Calculated properties

BEEF-vdW on rescaled rev-vdW-DF2 geometries run on one Rh atom filling a single Mo vacancy 1.1 Å beneath the Si-terminated (112) facet of tetragonal-phase MoSi2 (remark: the same calculation in rev-vdW-DF2 missed its lab check on pure metals) finished: E_sub (Rh replacing Mo, solid Rh and Mo as references) = -0.23 eV, segregation energy relative to the equivalent site 5.0 Å below the surface (negative if this site is favored) = -0.72 eV
r²SCAN+rVV10//rev-vdW-DF2 run on breakdown of BH2N(CH3)2 already adsorbed on molybdenum (321) into N(CH3)2* and BH2* (remark: not checked against measurements) finished: energy of reaction with all species adsorbed separately = -0.68 eV
LAK on r²SCAN geometries run on amorphous In-Ga oxide (In:Ga = 1:5), Ga atom (bonded to 5 O; 3.74 Å from the defect) at interstitial H (charge -1; as a hydroxyl; nearest metals Ga at 2.6 Å, Ga at 2.6 Å, Ga at 2.7 Å, Ga at 2.8 Å and Ga at 2.8 Å) (remark: such values missed their lab check; a learned potential made the glass; metals trap two of the electrons, and in HSE06 such forms are almost never as stable as charge +1; includes a lasting rearrangement of the glass) finished: NQCC C_Q for Ga-71 = -25.7 MHz
one-shot HSE06 on r²SCAN+rVV10 orbitals and geometries run on unsupported (112) thin film of I41/amd anatase TiO2 with a thickness of 6 metal-atom layers, after adsorption of 1 HF per 29 Å² on each of the two surfaces (remark: not checked against measurements; sensitive to the arrangement of H; one-shot gaps come out too wide in this compound; the k-mesh can miss a band edge) finished: electron affinity from the bulk CBM, averaged over both surfaces = 4.92 eV